Calculated properties

| Compound | System | Functional | Remark | Result |
|---|---|---|---|---|
| gas-phase reaction Ti(NMe2)3(OEt) → Ti(NMe2)3(OH) + C2H4 | - | CCSD(T)//PBE0-D3(BJ) | not checked against measurements | ΔH^‡(298 K), single step 273.0 kJ/mol |
| gas-phase reaction Ge(NEtMe)4 + HF → GeF(NEtMe)3 + HNEtMe | - | ωB97M-V//PBE0-D3(BJ) | not checked against measurements; the reactants first form a complex; the barrier from the reactants' complex may be much higher | one-step barrier height in enthalpy at 298 K with respect to the free reactants -0.8 kJ/mol; GTS − ΣG(separated reactants) at 298 K and 1 bar, one step 42 kJ/mol; GTS − ΣG(separated reactants) at 500 K and 1 bar, one step 72 kJ/mol; GTS − ΣG(separated reactants) at 700 K and 1 bar, one step 102 kJ/mol |
| gas-phase reaction TaF4(NMe2) → TaHF4 + MeN=CH2 | - | ωB97M-V//PBE0-D3(BJ) | not checked against measurements; the saddle lies below the separated products | ΔH^‡(298 K), single step 184.2 kJ/mol; one-step Gibbs energy of the transition state relative to the reactants at 298 K and 1 bar 186 kJ/mol; one-step Gibbs energy of the transition state relative to the reactants at 500 K and 1 bar 187 kJ/mol; one-step Gibbs energy of the transition state relative to the reactants at 700 K and 1 bar 188 kJ/mol |
| gas-phase reaction SiCl3(CH2CH2CH3) + SiH(OSiH3)3 → Si(OSiH3)3(SiCl2(CH2CH2CH3)) + HCl | second reactant: a molecular model of a hydride; surface modeled: silica | ωB97M-V//ωB97X-D3(BJ) | not checked against measurements | enthalpy barrier at 298 K with respect to the free reactants on the singlet potential energy surface 238.2 kJ/mol |